Crystal & Symmetry & System & Functional & Remark & Result \\
\hline
La5P4Sb & C2/m & neutral La vacancy (next to 5 P and 1 Sb), 30-atom cell & GGA-PBEsol & - & average DOS within approximately ±0.4 eV of the Fermi level 0.478 states/eV per atom \\
WMoS3Se & P-3m1 & Br substituting for S (site 2 of 3), 1 in 18 & r²SCAN+rVV10 & doubtful: the moment doesn't fit the electron count, so bands are partly filled on this k-mesh & calculated largest energy gap near the Fermi level 0.308 eV; calculated E$_{LUMO}$ − E$_{HOMO}$ 0.000 eV \\
Al1 Cu1 Pt2 & I4/mmm & - & SOGGA & - & average DOS within approximately ±0.2 eV of the Fermi level 0.247 states/eV per atom; Fermi-surface average of v$_{F}$ 9.442 10⁵ m/s \\
N3 Si1 Ti4 & P6$_{3}$/mmc & - & GFN1-xTB (tight binding) & - & bulk elastic modulus 202 GPa \\
Al3 Ti4 & Cmmm & silicon replacing aluminum ($\mathrm{Si_{Al}}$), 1 in 12 & r2SCAN meta-GGA & - & average DOS within approximately ±0.4 eV of the Fermi level 0.602 states/eV per atom \\
KLiO & Cmce & - & PBEsol+D3(BJ) & - & calculated smallest direct gap 2.482 eV \\
Fe1 Ti2(110) & I4/mmm & 12.5 Å film & r2SCAN meta-GGA & - & mean NN distance 2.466 Å; extent of the slab's atomic coordinates along the surface normal 10.44 Å; min. internuclear distance 2.408 Å \\
Co1 N3 Ra1(010) & C2/m & 8.9 Å film & r2SCAN meta-GGA & doubtful & WF 2.48 eV \\
Mg2Cd3S5 & R-3m & (11-20) surface, 3.8 Å film & r²SCAN+D4 & - & EA 3.95 eV \\
Mn1 S6 Te2 & C2/m & neutral interstitial fluorine atom ($\mathrm{F_{i}}$), 27-atom cell & DFT-LDA & - & total magnetization of the cell 10 μB; maximum atom-resolved spin moment 3.812 μB \\
Au1 Ba1 S3 Sc1 & Cmcm & neutral antisite gold on the sulfur sublattice ($\mathrm{Au_{S}}$) (3-fold site), 36-atom cell, from the pure elements & mBEEF & doubtful: it includes the strain energy of another functional's geometry & E$_{form}$ 3.06 eV \\
Mg4RhAu2Ag & R-3m & Cd substituting for Mg (next to 3 Ag, 4 Au, 6 Mg and 1 Rh), 1 in 16 & GGA-PBEsol & - & energy of substitution 0.56 eV \\